Calculated properties

α-Ga2O3 [R-3c], Re on Ga's site by DD-RSH-CAM → nearest-neighbour distance dNN of Re (neighbour: O), charge +1 1.99 Å, Δr(Re) from the lattice site, q = +1 0.09 Å, nearest-neighbour distance dNN of Re (neighbour: O), charge 0 2.05 Å, Δr(Re) from the lattice site, q = 0 0.08 Å